Calculated properties

compound & symmetry & method & result \\
\hline
CaPdBi$_3$ & Amm2 & r2SCAN+rVV10 & field gradient Vzz (Ca) -1.62 ×10²¹ V/m²; field gradient's asymmetry (Ca) 0.70; quadrupole coupling size (Ca) 1.60 MHz; highest NQR line (Ca) 0.325 MHz; field gradient Vzz (Pd) 0.26 ×10²¹ V/m²; field gradient's asymmetry (Pd) 0.65 \\
TiFePd$_2$ & P4/mmm & DFT-r2SCAN & field gradient Vzz (Pd) -4.93 ×10²¹ V/m²; field gradient's asymmetry (Pd) 0.47; quadrupole coupling size (Pd) 78.6 MHz; highest NQR line (Pd) 22.7 MHz \\
SrMnAl$_3$ & Pm-3m & DFT-r2SCAN & field gradient Vzz (Sr) 0.00 ×10²¹ V/m²; field gradient Vzz (Mn) 0.00 ×10²¹ V/m²; field gradient Vzz (Al) -5.73 ×10²¹ V/m²; field gradient's asymmetry (Al) 0.00; quadrupole coupling size (Al) 20.3 MHz; highest NQR line (Al) 6.09 MHz \\
RhPtP & Pcca & DFT-r2SCAN & field gradient Vzz (Rh) -1.32 ×10²¹ V/m²; field gradient's asymmetry (Rh) 0.36; field gradient Vzz (P) -1.48 ×10²¹ V/m²; field gradient's asymmetry (P) 0.24 \\